Calculated properties

molybdenum (211) surface, bare before adsorption, with 8.3 × 10¹⁴ Br atoms/cm² adsorbed, 0.97 nm² cell by r2SCAN+rVV10 (remark: from a provisional projection; r2SCAN+rVV10's magnetism here may be an artefact) => mean ICOHP of the intact Mo–Mo back bonds before modification, for surface Mo bonded to 2 Br of the added atoms -2.58 eV, ⟨ICOHP⟩ of intact Mo–Mo backbonds, after modification, surface Mo with 2 added Br -2.30 eV